ScZn3 (space group Fm-3m) was studied in r2SCAN, where its interband ε2 (3 eV) equals 18 and its interband ε2 (5 eV) equals 9.2. Hf2Zn3Al (space group Fmmm) was studied in r2SCAN, where its interband ε2 (3 eV) equals 13 and its interband ε2 (5 eV) equals 12. ZnGeAs₂ (zinc germanium arsenide) (space group P-4m2) was studied in r2SCAN, where its interband ε2 (0.5 eV) equals 3.4, its interband ε2 (0.75 eV) equals 4.0, its interband ε2 (1 eV) equals 4.8, its interband ε2 (1.25 eV) equals 7.1, its interband ε2 (1.5 eV) equals 7.0 and its interband ε2 (2 eV) equals 6.4. Within r2SCAN, the Hf-Mo-Al compound Hf₆MoAl (space group I4/mmm) is found to have an interband ε2 (0.5 eV) of 93, an interband ε2 (0.75 eV) of 58, an interband ε2 (1 eV) of 41, an interband ε2 (1.25 eV) of 35, an interband ε2 (1.5 eV) of 27 and an interband ε2 (2 eV) of 23. the copper hafnium sulfide CuHf₄S₈ (space group F-43m) was studied in r2SCAN, where its interband ε2 (3 eV) equals 7.5 and its interband ε2 (5 eV) equals 4.4. the calcium rhodium germanide CaRh₆Ge₄ (space group P-6m2) was studied in r2SCAN, where its interband ε2 (0.5 eV) equals 41, its interband ε2 (0.75 eV) equals 41, its interband ε2 (1 eV) equals 40, its interband ε2 (1.25 eV) equals 31, its interband ε2 (1.5 eV) equals 25 and its interband ε2 (2 eV) equals 22. the thorium chromium boride ThCr₂B₆ (space group Immm) was studied in r2SCAN, where its interband ε2 (3 eV) equals 11 and its interband ε2 (5 eV) equals 11. Within r2SCAN, La3Pt4Si4 (space group Immm) is found to have an interband ε2 (3 eV) of 9.4 and an interband ε2 (5 eV) of 8.2.